DFT results

| compound | space group | method | result | experimental value |
|---|---|---|---|---|
| VF2 | Pnma | DFT (r2SCAN) | ρ_calc 3.89 g/cm³; energy relative to competing phases 55 meV/atom; cohesive energy E_c 5.13 eV/atom | VF2 (tetragonal, P42/mnm): density = 3960 kg/m³ |
| Lu3CuO6 | P-1 | r2SCAN+U | K_0 167 GPa | - |